| Formula | Symmetry | System | Functional | Remark | Result |
|---|---|---|---|---|---|
| Fe6Co6PtNi | P4mm | -1.5% uniaxial strain along [100] | EAM (force field) | - | strain energy 0.615 meV atom⁻¹; uniaxial stress (+ tensile, − compressive) -1.140 GPa |
| Cu$_2$GaAlO$_4$ | P$\bar{3}$m1 | (0001)-plane biaxial strain: +1% | DFT (r2SCAN) | - | strain energy 2.133 meV atom⁻¹; avg. in-plane stress (+ = tension) 3.236 GPa |
| WMo$_3$Se$_8$ | P$\bar{6}$m2 | shear strain of +1.5% between the [0001] and [11$\bar{2}$0] directions | DFT (LDA) | - | strain energy 0.313 meV atom⁻¹; shear stress component 0.336 GPa |
| YScIn$_2$N$_4$ | Cm | shear strain of +1.5% between the [001] and [010] directions | DFT-PBEsol | - | strain energy 0.935 meV atom⁻¹; shear stress component 1.591 GPa |
| Nb3Au | Pm-3n | -2% uniaxial strain along [111] | PET-OMAD-S (machine-learned potential) | - | strain energy 2.186 meV atom⁻¹; uniaxial stress (+ tensile, − compressive) -2.100 GPa |
| InGa2AlAs4 | P-4m2 | -3.6% uniaxial strain along [100] | GFN1-xTB (tight binding) | - | strain energy 6.820 meV atom⁻¹; uniaxial stress (+ tensile, − compressive) -2.652 GPa |
| ScGe2SbTe5 | P3m1 | -3% biaxial strain in the (0001) plane, other dimensions held | rev-vdW-DF2 | - | strain energy 18.62 meV atom⁻¹; avg. in-plane stress (+ = tension) -3.584 GPa |
| MnFeGe$_2$ | P6/mmm | (0001)-plane biaxial strain: -0.5% | PET-OMat-S (machine-learned potential) | - | strain energy 0.773 meV atom⁻¹; avg. in-plane stress (+ = tension) -1.670 GPa |
| YSc$_4$InN$_6$ | C2/m | (001)-plane biaxial strain: +2.4% | SevenNet-0 (machine-learned potential) | - | strain energy 15.54 meV atom⁻¹; avg. in-plane stress (+ = tension) 8.253 GPa |
| Y$_2$GeSiO$_7$ | Cm | (010)-plane biaxial strain: +0.75% | MACE-MPA-0 (machine-learned potential) | - | strain energy 0.947 meV atom⁻¹; avg. in-plane stress (+ = tension) 1.447 GPa |
| Hg3Bi2S2Cl8 | C2/m | -3% biaxial strain in the (001) plane | PBE+D3(BJ) | - | strain energy 7.897 meV atom⁻¹; avg. in-plane stress (+ = tension) -1.612 GPa |
| Mo3WS8 | Imm2 | +1% biaxial strain in the (010) plane | rev-vdW-DF2 | - | strain energy 2.850 meV atom⁻¹; avg. in-plane stress (+ = tension) 2.677 GPa |
| SnGe$_3$Se$_4$ | Pm | +1.5% [010] uniaxial strain | rev-vdW-DF2 | - | strain energy 0.830 meV atom⁻¹; uniaxial stress (+ tensile, − compressive) 0.725 GPa |
| GeSi$_2$O$_6$ | C222 | +1% [001] uniaxial strain | PET-OMat-S (machine-learned potential) | - | strain energy 0.391 meV atom⁻¹; uniaxial stress (+ tensile, − compressive) 0.828 GPa |
| Ba2TiTaO6 | P4/mmm | +2% biaxial strain in the (001) plane | MACE-MPA-0 (machine-learned potential) | - | strain energy 10.20 meV atom⁻¹; avg. in-plane stress (+ = tension) 5.730 GPa |
| NbAs | I4$_1$md | -1.5% [100] uniaxial strain | DFT-PBE | - | strain energy 2.018 meV atom⁻¹; uniaxial stress (+ tensile, − compressive) -2.618 GPa |
| Ba2NbTiO6 | P4/mmm | -1% biaxial strain in the (110) plane | PET-OMAD-S (machine-learned potential) | - | strain energy 2.838 meV atom⁻¹; avg. in-plane stress (+ = tension) -3.525 GPa |
| TaN | I4$_1$md | (110) in-plane biaxial strain of -1.5%, no out-of-plane cell relaxation | DFT-PBE | - | strain energy 13.12 meV atom⁻¹; avg. in-plane stress (+ = tension) -13.34 GPa |
| CoPdNi$_2$ | C2/m | -1% [100] uniaxial strain | PET-OMat-S (machine-learned potential) | - | strain energy 0.977 meV atom⁻¹; uniaxial stress (+ tensile, − compressive) -2.619 GPa |
| SiGe$_5$N$_8$ | I$\bar{4}$ | (001) in-plane biaxial strain of +2%, no out-of-plane cell relaxation | PET-OMAD-S (machine-learned potential) | - | strain energy 11.61 meV atom⁻¹; avg. in-plane stress (+ = tension) 8.164 GPa |
| InCuO | P2/c | +3% [100] uniaxial strain | MACE-MPA-0 (machine-learned potential) | doubtful: it relaxed to a cell whose proportions differ from the given one's by over 8% | strain energy 1.063 meV atom⁻¹; uniaxial stress (+ tensile, − compressive) 0.623 GPa |
| Cd1 Cl4 Mg1 | - | 2D sheet, in-plane uniaxial ε = +4%, ⊥ shortest lattice translation, other dimensions kept constant | DFT-PBEsol | - | strain energy 5.353 meV atom⁻¹; uniaxial membrane stress (negative in compression) 1.267 N/m |
| Sc4InN5 | I4/m | +2% biaxial strain in the (001) plane, other dimensions held | DFT (r2SCAN) | - | strain energy 12.69 meV atom⁻¹; avg. in-plane stress (+ = tension) 8.649 GPa |
| In2Ga3N5 | R3m | +4.5% shear strain between [1-100] and [11-20] | DFT-PBEsol | - | strain energy 7.118 meV atom⁻¹; shear stress component 3.868 GPa |